Compound, Space group, System, Functional, Remark, Result
Cu2SnSeS2, "Cmc2_1, orthorhombic", "(1 1 0) facet, CuS-terminated, with CuS beneath and, on the other side, SnSe-terminated, with CuS beneath", r2SCAN, -, γ_avg 0.36 J/m^2; mean direction-averaged surface stress (tensile positive) 0.4 N/m
RuxSc1−xAl (x = 0.733), "Pm-3m, cubic", substitutionally disordered alloy, r2SCAN, -, formation energy per atom -0.6 eV per atom
Mo2RuB2, Pnnm, "(010) surface, ending in B over Ru", r2SCAN, -, outward relaxation of surface B atoms relative to the slab center -0.21 Å
Ba4Ga2O7, "P2_1/c, monoclinic", "v_O defect, site multiplicity 4, Wyckoff letter e, coordinates 0.01 0.66 0.18", DD-RSH-CAM, further charges may be stable, transition level ε(+2/0) measured from the VBM 4.36 eV; transition level ε(+2/0) measured down from the CBM 2.20 eV